compound, space group, method, volume [Å³/atom]
RbPuSiS4, P-1, r2SCAN+rVV10, 25.7
Y₂AuZn₃Ga₄, "P-4m2, No. 115", r²SCAN, 18.3
MgPd9Te2, P4/mmm, r²SCAN, 16.2
CaAuAl, "P-62m, No. 189", r²SCAN, 21.3
YIn4I7, C2/m, r2SCAN+rVV10, 40.3
La₄CoInTe, "Cmcm, No. 63", r²SCAN, 31.7
Mg3Au2Pb, P4/mmm, r²SCAN, 20.2
Cs₂MgCrS₄, "Fddd, No. 70", r2SCAN+rVV10, 30.7